crystal & space group & system & functional & result \\
\hline
ordered Zr0.75Ti0.25N & Cmmm & - & GGA-PBEsol & DOS near E_F (about ±0.4 eV) 0.362 states/eV per atom \\
AlCaSi & I4_1md & - & optB88-vdW & DOS near E_F (about ±0.4 eV) 0.356 states/eV per atom \\
BiIn2Ni6Sb & P-6m2 & - & r2SCAN+SOC & DOS near E_F (about ±0.4 eV) 0.583 states/eV per atom \\
CuZr4P & P4/mcc & B substituting for P, 1/4 substitution & GGA-PBEsol & DOS near E_F (about ±0.4 eV) 0.941 states/eV per atom \\
L10 CuAu & - & Co substituting for Au, 1/16 substitution & r²SCAN & DOS near E_F (about ±0.4 eV) 0.311 states/eV per atom; spin polarization around the Fermi energy -15.56 %; net magnetic moment of the simulation cell (spin only) 1.827 μ_B; largest atomic spin magnetic moment 1.945 μ_B \\
L12 Rh3Ti & - & Ag substituting for Rh, 1/24 substitution & r²SCAN & DOS near E_F (about ±0.4 eV) 0.814 states/eV per atom \\
CuY8Te4Se3 & R-3m & P substituting for Se, 1/6 substitution & GGA-PBEsol & DOS near E_F (about ±0.4 eV) 0.491 states/eV per atom \\
Cu4Hf3Si2 & P-62m & - & rSCAN & DOS near E_F (about ±0.4 eV) 0.315 states/eV per atom \\
Hf6BGe2 & P31m & W substituting for Hf (14-fold site), 1/18 substitution & r²SCAN & DOS near E_F (about ±0.4 eV) 0.418 states/eV per atom \\
Pt4Co3W2 & C2/m & - & r²SCAN & DOS near E_F (about ±0.4 eV) 0.617 states/eV per atom; spin polarization around the Fermi energy -48.54 %; largest atomic spin magnetic moment 1.883 μ_B \\
La8SbP3Te4 & R-3m & neutral Sb-on-Te antisite (site 2 of 2), 32-atom host supercell & GGA-PBEsol & DOS near E_F (about ±0.4 eV) 0.407 states/eV per atom \\
W3Ta2C5 & P-6m2 & neutral vacancy on the W sublattice (site 2 of 2), 40-atom host supercell & HSE & DOS near E_F (about ±0.4 eV) 0.326 states/eV per atom \\